LiMnPt₂ (P4/mmm, no. 123) / r2SCAN / crystallographic density D_x 13.43 g/cm³ / cohesive energy 4.68 eV/atom / density of states at the Fermi level 0.411 per eV per atom
Ca₂AsN₃ (Cmc2₁, no. 36) / r2SCAN / net spin moment 0.00 μB per atom
TaW7 (P4/mmm) / r2SCAN / elastic shear modulus 146 GPa / Young's modulus 377 GPa
ScMgNi₅ (R3m, no. 160) / r2SCAN (remark: the magnetic order is undecided) / net spin moment 0.09 μB per atom
Ti₂ReO₆ (P2₁/c, no. 14) / r2SCAN / maximum local moment m_max 0.82 μ_B / net magnetization 0.00 T / energy of the lowest non-ferromagnetic order relative to the ferromagnetic state -149 meV per magnetic atom
BaCo₄N₂ (Immm, no. 71) / r2SCAN / net spin moment 0.00 μB per atom
MnAl₂ (Immm, no. 71) / r2SCAN / maximum local moment m_max 3.02 μ_B / net magnetization 0.00 T / Fermi-level spin polarization magnitude 0.00 % / energy of the lowest non-ferromagnetic order relative to the ferromagnetic state -124 meV per magnetic atom
Ta₄Si (P1̄, no. 2) / r2SCAN / net spin moment 0.00 μB per atom